crystal & symmetry & case & functional & CBM depth below vacuum [eV] & measured \\
\hline
ZnO & Pnma & (001) surface, 10.4 Å film & HSEsol & 3.64 & ZnO (P63mc): electron affinity = 4.4 eV \\
SrAg2Te2 & P-3m1 & (11-20) surface, 11.6 Å film & GGA-PBEsol & 3.18 & - \\
GaSe & C2/m & sheet, 2 layers & rev-vdW-DF2 & 4.15 & GaSe (phase not stated): electron affinity = 3.35 eV \\
AuBiAs & P2$_{1}$3, cubic & (001) surface, 6.6 Å thick layer & BLYP & 4.12 & - \\
WMoS4 & Cmm2 & sheet, 3 layers & HSEsol & 4.11 & - \\
Ga2AlPAs2 & Imm2 & (010) surface, 11.9 Å film & HLE16 & 4.54 & - \\
ferruccite (NaBF$_{4}$) & Cmcm, orthorhombic & (100) surface, 10.2 Å thick layer & r2SCAN+D4 & 0.99 & - \\
VCdI4 & C2/m & sheet, 1 layer & rVV10 & 4.51 & - \\
Cs₂ThH₂S₄(1 1 0) surface & P1̄ & 9.8 Å thick film & HSE06 hybrid DFT & 1.65 & - \\
SrAs$_{2}$O$_{6}$ & P6$_{3}$/mcm, hexagonal & (10$\bar{1}$1) surface, 7.9 Å thick layer & MS-PBEl & 3.32 & - \\
As2Se3 & - & sheet & GGA-PBEsol & 4.62 & - \\
HfTeSe4 & C2/m & sheet, 3 layers & r2SCAN meta-GGA & 4.65 & - \\